Computed values

monoclinic Pb3Hg3SeTeS4 in Cm
functional: r²SCAN
remark: doubtful
orientationally averaged effective hole mass (harmonic average): 0.795 m₀

ordered Cs<sub>0.5</sub>Rb<sub>1.5</sub>CdSnTe<sub>4</sub> in P222, no. 16
functional: PBEsol
orientationally averaged effective hole mass (harmonic average): 0.562 m₀
energy of mixing ΔE<sub>mix</sub> (reference states: Rb<sub>2</sub>CdSnTe<sub>4</sub> and Cs<sub>2</sub>CdSnTe<sub>4</sub>, both in space group I-42m): 1.774 meV/atom

CsSbF4 in C2
functional: mBEEF
remark: doubtful
orientationally averaged effective hole mass (harmonic average): 5.327 m₀

monoclinic Ag3Rb2KO6 in #10
functional: revTPSS
orientationally averaged effective hole mass (harmonic average): 1.659 m₀

Sn<sub>3</sub>PtS<sub>8</sub> in P-3m1, no. 164
functional: TASK
orientationally averaged effective hole mass (harmonic average): 0.743 m₀

GeSbSe<sub>3</sub> in R-3, no. 148
functional: HSE06+D3(BJ)
orientationally averaged effective hole mass (harmonic average): 0.243 m₀

BeHgS<sub>2</sub> in I-42d, no. 122
functional: r²SCAN+D3(BJ)
orientationally averaged effective hole mass (harmonic average): 0.557 m₀

MgPbSSe in C2/m, no. 12
functional: PBEsol
orientationally averaged effective hole mass (harmonic average): 0.669 m₀

PbCdSn<sub>2</sub>S<sub>4</sub> in C2/m, no. 12
functional: LDA
remark: doubtful: the gap is so narrow that the bands may be inverted
orientationally averaged effective hole mass (harmonic average): 0.208 m₀

KMg<sub>3</sub>CdP<sub>3</sub> in Pmm2, no. 25
functional: PBEsol
remark: doubtful
orientationally averaged effective hole mass (harmonic average): 0.571 m₀

AuSnInSe3 in Cmcm
functional: LDA
orientationally averaged effective hole mass (harmonic average): 0.334 m₀

ordered GaTe<sub>0.375</sub>Se<sub>0.625</sub> in Cm, no. 8
functional: r²SCAN+D3(BJ)
orientationally averaged effective hole mass (harmonic average): 0.302 m₀

ordered Cs<sub>0.75</sub>Rb<sub>0.25</sub>PbBr<sub>3</sub> in Im-3m, no. 229
functional: PBEsol
orientationally averaged effective hole mass (harmonic average): 0.134 m₀

Ba<sub>4</sub>Ca<sub>3</sub>MgGe<sub>4</sub> in Pm, no. 6
functional: r²SCAN
orientationally averaged effective hole mass (harmonic average): 1.528 m₀
energy of mixing ΔE<sub>mix</sub> (reference states: BaCaGe and BaMgGe, both in space group Pnma): 6.883 meV/atom

RbGeF2Cl in P21/m
functional: r²SCAN-L
remark: doubtful
orientationally averaged effective hole mass (harmonic average): 1.377 m₀

ordered Cd<sub>0.5</sub>Zn<sub>0.5</sub>GeO<sub>3</sub> in C2/c, no. 15
functional: r²SCAN
orientationally averaged effective hole mass (harmonic average): 2.753 m₀